DFT results

Zr<sub>0.7</sub>Al<sub>0.3</sub>O<sub>1.85</sub>/GaN heterojunction | r²SCAN with hybrid band edges (remark: a learned potential made the glass) | valence band offset (VBO, barrier for holes) 1.381 eV
monoclinic Ga<sub>2</sub>O<sub>3</sub> (100) deposited on tetragonal ZnF<sub>2</sub> (101) | r²SCAN+rVV10 with HSE06 band edges | hole barrier from the film into the substrate 1.55 eV | electron barrier from the substrate into the film -0.43 eV
cubic Mg<sub>2</sub>Si (110) deposited on pyrochlore-type La<sub>2</sub>Zr<sub>2</sub>O<sub>7</sub> (110) | r²SCAN+rVV10 with HSE06 band edges | hole barrier from the film into the substrate 3.59 eV | electron barrier from the substrate into the film -1.42 eV
LaNi<sub>5</sub> contact to AlGaN<sub>2</sub> (000-1) | r²SCAN with HSE06 band edges (remark: this method failed its lab check) | electron Schottky barrier 2.74 eV | hole Schottky barrier 1.44 eV
YSi contact to Si (001), with La segregation | r²SCAN with HSE06 band edges (remark: this method failed its lab check) | electron Schottky barrier 0.31 eV | hole Schottky barrier 0.81 eV
Ru (0001) on ZnO (10−10) | r²SCAN+rVV10 with HSE06 band edges | electron Schottky barrier 0.26 eV; vs expt.: Ru on ZnO: Schottky barrier for electrons 0.92 eV ((0001) face, organic clean, air exposed; ideality factor 1.0, I-V)
trigonal Mg<sub>3</sub>Sb<sub>2</sub> (10-11) covered by hexagonal YSi<sub>2</sub> (11-20) | r²SCAN+rVV10 | d<sub>min</sub> (film–substrate) 2.66 angstrom | interface dipole potential step ΔV 0.30 eV
W (110) on ZrC (001) | r²SCAN+rVV10 | W<sub>sep</sub> 3.67 J/m² | interfacial work of adhesion (bounded above by 2γ of the metal) 3.67 J/m² | contact angle (CA) 93 degrees | equilibrium interfacial distance d<sub>0</sub> 1.63 angstrom
SnS on Cu2WS4 | r²SCAN+rVV10 with HSE06 band edges (remark: this method failed a lab check: barrier for holes) | hole barrier from the bottom layer into the top layer -1.141 eV
rhombohedral NiTiO<sub>3</sub> (0001) deposited on cubic PbSe (111) | r²SCAN+rVV10 with HSE06 band edges | hole barrier from the film into the substrate -2.78 eV
IrSi contact to Ge (110) | r2SCAN meta-GGA | interfacial energy 1.05 J/m²
IrGe contact to GaN (000-1) | r2SCAN meta-GGA | interfacial energy 1.57 J/m²
rhombohedral Al<sub>2</sub>O<sub>3</sub> (0001) covered by trigonal Sb<sub>2</sub>Te (0001) | r²SCAN+rVV10 (remark: this method failed a lab check: work of separation) | W<sub>sep</sub> 0.44 J/m²
orthorhombic ZrGe<sub>2</sub> (001) covered by tetragonal Ti<sub>2</sub>N (110) | r²SCAN+rVV10 | W<sub>sep</sub> 3.66 J/m² | d<sub>min</sub> (film–substrate) 2.45 angstrom | work function of the film minus that of the substrate -0.98 eV
chalcopyrite-type ZnSnSb<sub>2</sub> (110) deposited on cubic InSb (110) | r²SCAN+rVV10 (remark: not checked against measurements) | hole barrier from the film into the substrate 0.14 eV | electron barrier from the substrate into the film 0.31 eV
CoSi on 3C-SiC(001) | r²SCAN with HSE06 band edges (remark: this method failed its lab check) | electron Schottky barrier 0.39 eV | hole Schottky barrier 1.83 eV; vs expt.: CoSi on SiC (α): Schottky barrier for electrons 1.05 eV (n-type, polycrystalline silicide contact)
Sc<sub>3</sub>Si<sub>5</sub> contact to Si (001), with Er segregation | r2SCAN meta-GGA | interfacial energy 0.57 J/m²
MgGa<sub>2</sub> contact to GaN (10-10) | r2SCAN meta-GGA | interfacial energy 0.95 J/m²
Cl as an interstitial at the interface of TiC(111) on 4H-SiC(000-1), 3.05×10¹⁴ per cm² | HSE06 hybrid DFT (remark: a lone dopant may differ; an idealized interface; the same calculation in r2SCAN failed its lab check on Si and Ge) | interstitial impurity energy in bulk 4H-SiC relative to the main interface site 3.87 eV | E(interstitial at interface) − E(main interface site) 0.00 eV | E(interstitial in TiC bulk) − E(main interface site) -0.03 eV
Hf<sub>2</sub>Si contact to SiGe (001) | r2SCAN meta-GGA | interfacial energy 1.13 J/m²
cubic MgAl<sub>2</sub>O<sub>4</sub> (100) covered by monoclinic Li<sub>3</sub>TaO<sub>4</sub> (001) | r²SCAN+rVV10 | d<sub>min</sub> (film–substrate) 1.79 angstrom
WIr<sub>3</sub> contact to Si (001) | r2SCAN meta-GGA | interfacial energy -0.08 J/m²
1L WS<sub>2</sub> in contact with ZrSiSe | r²SCAN+rVV10 with HSE06 band edges (remark: this method failed a lab check: a barrier's change between two contacts, against spectra) | electron Schottky barrier 1.141 eV | hole Schottky barrier 0.925 eV
Ni<sub>3</sub>Si contact to Si (001), with Be segregation | r2SCAN meta-GGA | interfacial energy 0.66 J/m²